First-principles data

Compound  Space group  System  Theory  Calculated gap between the highest occupied and lowest unoccupied levels [eV]
Sn2Ge5Si5  Pm, #6  neutral vacant Ge site (site 3 of 5), 24-atom supercell  vdW-DF-C09  0.000
Ge2Si3  C2/m  neutral Ge vacancy (next to 4 Ge), 30-atom cell  GGA-PBEsol  0.000
PdSeS  Pca21, #29  As-on-S substitution, substituted fraction x = 1/8  GGA-PBE  0.000
In3GaAs4  R3m, #160  Al-on-Ga substitution, substituted fraction x = 1/4  GGA-PBEsol  0.000